According to r2SCAN+rVV10, the etch step *AlCl + HCl(g) → *AlCl-Cl + H (on 1 O) (HCl splitting its H-Cl bond) on chlorinated α-Al₂O₃(0001) surface with 5.1 terminal Cl/nm² and 5.1 bridging OH/nm² (1.37 nm² cell) has a Al-Cl distance at the transition state (a bond that the reaction forms) of 2.77 Å, a scissile Cl–H bond length in the transition structure of 1.48 Å and a TS imag. freq. (lower limit) of 586 cm^-1.